spinel Ni$_{2}$GeO$_{4}$ by LDA → largest single-site spin moment (m$_{max}$) 1.546 μB; vs expt.: ordered moment 2.2 μB (cubic, for Ni, 4.2 K)
NbPd2 [Immm], Mn substituting for Pd, 5.56% Mn by PBEsol → a 2.790 angstrom, cell length b 3.919 angstrom, unit-cell edge length c 8.355 angstrom, doped-site bond distance d$_{avg}$, averaged over the 12 nearest neighbours 2.765 angstrom, change in average atomic volume -0.223 %